Simulation summary

According to MACE-MPA-0 (machine-learned potential), NbIrTiAl in F-43m (remark: not the ground state) has a formation energy of -0.47 eV/atom.